Simulation summary

β-Ga2O3 [C2/m], Mg migration by the interstitial mechanism, path: the lowest for long-range travel along one line, charge +2 / DFT-HSE06 (remark: not checked against measurements) / migration barrier 0.63 eV
slab of GaN(0001) passivated with OH on ¾ of its uppermost Ga atoms and H2O on the remaining ¼, after one-for-one replacement of OH by Br to a coverage of 5.7 Br/nm², A = 1.05 nm² per surface cell / r²SCAN+rVV10 (remark: a rebuilt layer, which a real surface needn't reach; the polar slab has an unscreened field; the starting surface has a lower form) / number of broken back bonds in the cell 3